First-principles data

1. LaSnTe (space group I4/mmm): r2SCAN+rVV10 theoretical band gap 0.0 eV
2. CoNb₃Se₈ (space group Pmm2, no. 25): r2SCAN+rVV10 theoretical band gap 0.0 eV
3. AgNp₄O₁₂ (space group P1̄, no. 2): hybrid DFT (HSE06) theoretical band gap 2.5 eV
4. N₄PdZr₆ (space group Cmcm, no. 63): hybrid DFT (HSE06) theoretical band gap 0.0 eV
5. As₂CsRbZn₂ (space group P3̄m1, no. 164): r2SCAN+rVV10 theoretical band gap 0.8 eV
6. AlGe₄Ni₃Y₂ (space group P4̄m2, no. 115): DFT (r2SCAN) theoretical band gap 0.0 eV
7. MnS₄V (space group P2/m, no. 10): hybrid DFT (HSE06) theoretical band gap 0.0 eV
8. RbNa2Sn2Br7 (space group Imm2): r2SCAN+rVV10 theoretical band gap 1.3 eV
9. Zr2Ag3 (space group P4/nmm): DFT (r2SCAN) theoretical band gap 0.0 eV
10. CuP₂Se (space group Pbca, no. 61): hybrid DFT (HSE06) theoretical band gap 1.5 eV
11. C16H14N2OS (space group P21): hybrid DFT (HSE06) theoretical band gap 2.6 eV
12. Ca₃Hf₃MoN₈ (space group R3̄m, no. 166): DFT (r2SCAN) theoretical band gap 0.5 eV
13. Rb₄Se₈UY₃ (space group R3̄m, no. 166): hybrid DFT (HSE06) theoretical band gap 1.1 eV
14. BaGaN (space group C2/m, no. 12): hybrid DFT (HSE06) theoretical band gap 0.0 eV
15. C₂H₃KN₈O₂ (space group P1̄, no. 2): hybrid DFT (HSE06) theoretical band gap 3.7 eV
16. IrLi₃O₆Rh₂ (space group C2/m, no. 12): hybrid DFT (HSE06) theoretical band gap 3.0 eV
17. CsSnSe3 (space group P-1): GW (G₀W₀@r2SCAN) theoretical band gap 2.2 eV
18. Cs₂F₁₂RhZn₃ (space group R3̄m, no. 166): hybrid DFT (HSE06) theoretical band gap 1.2 eV
19. Cr₂Eu₂O₇ (space group C2/m, no. 12): hybrid DFT (HSE06) theoretical band gap 1.1 eV
20. GePdSr (space group I4₁md, no. 109): hybrid DFT (HSE06) theoretical band gap 0.0 eV
21. F₈K₆Pb (space group R3̄, no. 148): hybrid DFT (HSE06) theoretical band gap 6.5 eV
22. Fe₄GeW (space group Imma, no. 74): hybrid DFT (HSE06) theoretical band gap 0.0 eV
23. C₅H₅AgClN₅O₄ (space group P1̄, no. 2): hybrid DFT (HSE06) theoretical band gap 4.3 eV
24. C₁₀H₁₁N₃O₂ (space group P1̄, no. 2): hybrid DFT (HSE06) theoretical band gap 2.0 eV
25. potassium hexafluororhenate(IV) (space group P3̄m1, no. 164): GW (G₀W₀@r2SCAN) theoretical band gap 6.1 eV
26. AgBr₆Ir (space group C2/m, no. 12): hybrid DFT (HSE06) theoretical band gap 0.0 eV
27. K3Au3Sb2 (space group R-3m): hybrid DFT (HSE06) theoretical band gap 1.4 eV
28. ScTi3S6 (space group P-1): hybrid DFT (HSE06) theoretical band gap 0.9 eV
29. Cl₁₂CrMn₂Rb₆ (space group I4/mmm, no. 139): r2SCAN+U+rVV10 theoretical band gap 0.0 eV
30. bismuth antimonide (space group R3̄m, no. 166): hybrid DFT (HSE06) theoretical band gap 0.0 eV
31. RuSiTaTc (space group F4̄3m, no. 216): hybrid DFT (HSE06) theoretical band gap 0.0 eV
32. Ca₂OSb₂SrYb (space group I4mm, no. 107): r2SCAN+rVV10 theoretical band gap 0.0 eV